Calculated properties

With r2SCAN, we obtain for a neutral arsenic self-interstitial in In<sub>4</sub>GaAsSb<sub>4</sub> in R3m (supercell of 30 atoms) a maximum change in position of a host atom of 1.650 angstrom. With MACE-MPA-0 (machine-learned potential), we obtain for La<sub>3</sub>ScO<sub>6</sub> in R3 a transverse elastic wave velocity in the polycrystal of 2.813 km/s and a θ<sub>D</sub>^el of 372.1 K. Calculations on Zr<sub>2</sub>NbPd in P4/mmm with PBEsol yield an elastic stiffness constant C<sub>13</sub> of 109.1 GPa, an elastic stiffness constant C<sub>33</sub> of 186.2 GPa, an elastic stiffness constant C<sub>44</sub> of 58.95 GPa, a Poisson's ratio ν<sub>H</sub> in the Hill approximation of 0.359, a longitudinal sound velocity v<sub>l</sub> (polycrystalline) of 4.864 km/s and a transverse elastic wave velocity in the polycrystal of 2.281 km/s. Calculations on a (11-20)-oriented Ti<sub>2</sub>Cr<sub>2</sub>C<sub>3</sub>N surface in R-3m (thickness t = 7.3 Å) with r2SCAN yield an electronic density of states near the Fermi level (within about 0.2 eV) of 0.497 states/eV per atom.